Within PBE, GaAlAsP3 (P3m1) is found to have a density of states N(E) averaged over approximately E_F ± 0.2 eV of 0.168 states/eV per atom.